Relaxed structures from a DFT study of the aqueous oxidation of the Ge-Ge bond of Ge(GeH3)(OH)2-GeH3 (a cluster model of germanium) by Cl2; 3 further explicit waters, one-step oxidation

They can include metastable forms and fragments. Learned potentials proposed many of the starting structures.

The products' complex (2 Cl, 3 Ge, 14 H and 5 O atoms, singlet), relaxed in B3LYP-D4 in a continuum of water:
24
pbc="F F F"
O 1.226 -1.432 -1.064
Ge 0.23 -0.45 -2.218
O -1.418 -1.076 -1.952
Ge 0.595 1.972 -2.169
Ge 1.437 1.046 1.689
Cl 0.718 -1.334 -4.19
Cl 0.706 0.715 3.772
O -1.905 -0.925 2.17
O 0.009 -2.565 1.13
O -2.589 0.482 -0.065
H 2.059 -0.992 -0.824
H -2.047 1.286 -0.092
H 1.89 2.203 -1.379
H 0.715 2.44 -3.624
H -0.619 2.586 -1.461
H 0.176 0.968 0.831
H 2.078 2.436 1.729
H 2.435 -0.085 1.436
H -1.2 -1.526 1.816
H -1.442 -0.372 2.821
H 0.461 -2.145 0.359
H 0.716 -2.742 1.769
H -2.34 0.033 0.784
H -1.891 -0.523 -1.27
